Ir3Rh in P4/mmm, tetragonal was studied in PBEsol, where its product of resistivity and electron mean free path in the ab plane equals 3.963 10⁻¹⁶ Ω m² and its product of resistivity and electron mean free path along the c direction equals 4.306 10⁻¹⁶ Ω m².